DFT results

Task: estimate the hybrid DFT (HSE06) result for a substitutional lead impurity at the scandium site in wolframite-type ScNbO4 (1-in-4 replacement).
Answer: calculated gap between filled and empty levels 0.000 eV